DFT results

Crystal & Method & Remark & Result \\
\hline
amorphous Si68Y32 oxide & r²SCAN & a learned potential made the glass & ε_s 8.06 \\
B2O3/Y2O3-doped SiO2 glass (8.8 mol% B2O3 and 8.8 mol% Y2O3) & r²SCAN+rVV10 & a learned potential made the glass & density 2.691 g cm⁻³; E-modulus 62.1 GPa; mean cation coordination number 4.14; mean nearest-neighbour bond distance 1.738 Å; formation energy E_f -3.03 eV atom⁻¹ \\
Al2O3-Y2O3-SiO2-B2O3 glass (29.1 mol% SiO2, 20.5 mol% Y2O3 and 4.3 mol% B2O3, balance Al2O3) & r²SCAN+rVV10 & a learned potential made the glass & density 3.537 g cm⁻³; E-modulus 115 GPa; mean cation coordination number 4.81; mean nearest-neighbour bond distance 1.923 Å; formation energy E_f -3.30 eV atom⁻¹ \\
Nb2O5-TeO2 glass (47.1 mol% Nb2O5, balance TeO2) & r²SCAN+rVV10 & a learned potential made the glass & density 4.737 g cm⁻³; E-modulus 64.1 GPa; mean cation coordination number 5.05; mean nearest-neighbour bond distance 1.958 Å; formation energy E_f -2.28 eV atom⁻¹ \\